Calculated properties

Calculations on GeSi7 in P-43m (-3.6% biaxial strain in the (001) plane) with Tersoff (force field) yield a lowest Γ-point phonon frequency excluding acoustic modes (imaginary reported as negative) of 189.1 cm^-1. With GFN1-xTB (tight binding), we obtain for niobium disulfide in P-3m1 (+2% isotropic strain within the (0001) plane) a lowest Γ-point phonon frequency excluding acoustic modes (imaginary reported as negative) of 121.6 cm^-1. With PBE, we obtain for LaScAl2O6 in I-42m a lowest Γ-point phonon frequency excluding acoustic modes (imaginary reported as negative) of -208.0 cm^-1. Calculations on LiLaHfZrO6 in I-4 with MACE-MPA-0 (machine-learned potential) yield a lowest Γ-point phonon frequency excluding acoustic modes (imaginary reported as negative) of -227.3 cm^-1. Calculations on LaGe2TaO8 in I-4m2 with SevenNet-l3i5 (machine-learned potential) yield a lowest Γ-point phonon frequency excluding acoustic modes (imaginary reported as negative) of 73.07 cm^-1. Calculations on Cu2Mn2AsSb in P4mm with PET-OMat-S (machine-learned potential) (remark: not the ground state) yield a lowest Γ-point phonon frequency excluding acoustic modes (imaginary reported as negative) of 93.40 cm^-1. With vdW-DF-C09, we obtain for B2 ruthenium monosilicide (+3% isotropic strain within the (110) plane) a lowest Γ-point phonon frequency excluding acoustic modes (imaginary reported as negative) of 121.4 cm^-1. Calculations on YIrC2 in Amm2 with PET-OMat-S (machine-learned potential) yield a lowest Γ-point phonon frequency excluding acoustic modes (imaginary reported as negative) of 137.6 cm^-1.